{"compound": "hexagonal YCr6Ge6", "space_group": "P6/mmm", "method": "revTPSS", "density of states within about 0.4 eV of the Fermi level [states/eV per atom]": 0.744}
{"compound": "VSnTe4", "space_group": "P2/m", "method": "rVV10", "density of states within about 0.4 eV of the Fermi level [states/eV per atom]": 0.740, "largest spin moment on one atom [μB]": 1.208}
{"compound": "rhombohedral Ti4Co7Ge3Si3", "space_group": "R3m", "system": "-2% biaxial strain parallel to (0001)", "method": "DFT-r2SCAN", "remark": "doubtful: the average over energy may be far from the value at the Fermi level itself, and can even change the other way", "density of states within about 0.4 eV of the Fermi level [states/eV per atom]": 0.702}
{"compound": "orthorhombic Au4In7Sb", "space_group": "Amm2", "system": "P = 1 GPa", "method": "DFT-PBEsol", "density of states within about 0.4 eV of the Fermi level [states/eV per atom]": 0.320}
{"compound": "monoclinic HfWO4", "space_group": "P21/c", "method": "DFT-PBE", "density of states within about 0.4 eV of the Fermi level [states/eV per atom]": 0.563}
{"compound": "trigonal ordered Hf0.2Ti0.8Se2", "space_group": "P-3m1", "system": "+1.2% biaxial strain parallel to (0001)", "method": "SCAN", "density of states within about 0.4 eV of the Fermi level [states/eV per atom]": 0.217}
{"compound": "monoclinic Ge6SiC5", "space_group": "Cm", "method": "WC", "density of states within about 0.4 eV of the Fermi level [states/eV per atom]": 0.200}
{"compound": "orthorhombic ZrP2", "space_group": "Pnma", "method": "DFT (LDA)", "remark": "doubtful: the average over energy may be far from the value at the Fermi level itself, and can even change the other way", "density of states within about 0.4 eV of the Fermi level [states/eV per atom]": 0.180}
{"compound": "orthorhombic MnIr3", "space_group": "Cmcm", "system": "+2% (001) biaxial strain, out-of-plane dimension fixed", "method": "DFT-PBEsol", "density of states within about 0.4 eV of the Fermi level [states/eV per atom]": 0.993, "largest spin moment on one atom [μB]": 2.294, "energy relative to the unstrained cell [meV/atom]": 23.66, "mean in-plane stress, positive in tension [GPa]": 13.40}
{"compound": "orthorhombic NbWHf2Ge8", "space_group": "Pmmm", "system": "constrained to the NbWMo2Ge8 lattice", "method": "AM05", "density of states within about 0.4 eV of the Fermi level [states/eV per atom]": 0.385}
{"compound": "monoclinic ScNb2VB4", "space_group": "Pm", "method": "vdW-DF-cx", "density of states within about 0.4 eV of the Fermi level [states/eV per atom]": 0.458}
{"compound": "SrMg2", "space_group": "P63/mmc", "method": "r2SCAN+SOC", "density of states within about 0.4 eV of the Fermi level [states/eV per atom]": 0.659}
{"compound": "TiV3Co4Si4", "space_group": "Pm", "system": "+1.6% uniaxial strain along [100]", "method": "DFT (LDA)", "density of states within about 0.4 eV of the Fermi level [states/eV per atom]": 0.756}
{"compound": "RuIr3O8", "space_group": "R-3", "method": "DFT-r2SCAN", "remark": "doubtful: the average over energy may be far from the value at the Fermi level itself, and can even change the other way", "density of states within about 0.4 eV of the Fermi level [states/eV per atom]": 0.584}
{"compound": "monoclinic HfMoTi2O8", "space_group": "C2/m", "method": "DFT-PBEsol", "density of states within about 0.4 eV of the Fermi level [states/eV per atom]": 0.335, "spin polarisation near the Fermi level [%]": 54.90, "largest spin moment on one atom [μB]": 1.294}
{"compound": "hexagonal ordered Nb0.5Ta0.5N", "space_group": "P-6m2", "system": "-0.5% biaxial strain parallel to (0001)", "method": "DFT-PBEsol", "density of states within about 0.4 eV of the Fermi level [states/eV per atom]": 0.188}
{"compound": "hexagonal TiPt6Si6", "space_group": "P6/mmm", "system": "P = 10 GPa", "method": "DFT-PBE", "remark": "doubtful", "density of states within about 0.4 eV of the Fermi level [states/eV per atom]": 0.522}
{"compound": "cubic perovskite RbCuF3", "system": "constrained to the RbMnF3 lattice", "method": "optB86b-vdW", "density of states within about 0.4 eV of the Fermi level [states/eV per atom]": 0.394}
{"compound": "orthorhombic HfVN2", "space_group": "Ama2", "method": "DFT-PBE", "density of states within about 0.4 eV of the Fermi level [states/eV per atom]": 0.511, "spin polarisation near the Fermi level [%]": 1.57, "largest spin moment on one atom [μB]": 0.457, "energy relative to the P-6m2 order [meV/atom]": -55.91}
{"compound": "hexagonal Co2AgPd", "space_group": "P-6m2", "system": "uniaxial strain ε = -0.8% along [1-100]", "method": "DFT-PBE", "density of states within about 0.4 eV of the Fermi level [states/eV per atom]": 1.115, "spin polarisation near the Fermi level [%]": -73.05, "largest spin moment on one atom [μB]": 1.932, "energy relative to the unstrained cell [meV/atom]": 0.520, "uniaxial stress, positive in tension [GPa]": -1.482}
{"compound": "hexagonal ordered Hf0.25Zr0.75N", "space_group": "P-6m2", "method": "RPBE", "density of states within about 0.4 eV of the Fermi level [states/eV per atom]": 0.277}
{"compound": "rhombohedral TiTaNb2Ir8", "space_group": "R3m", "method": "r2SCAN+rVV10", "density of states within about 0.4 eV of the Fermi level [states/eV per atom]": 0.971}
{"compound": "W4GeSi7", "space_group": "Pm", "system": "+1.8% shear strain between [100] and [010]", "method": "DFT-PBE", "density of states within about 0.4 eV of the Fermi level [states/eV per atom]": 0.155, "energy relative to the unstrained cell [meV/atom]": 2.563, "shear stress [GPa]": 3.261}
{"compound": "monoclinic WTa5N6", "space_group": "C2/m", "method": "DFT-PBE", "density of states within about 0.4 eV of the Fermi level [states/eV per atom]": 0.302}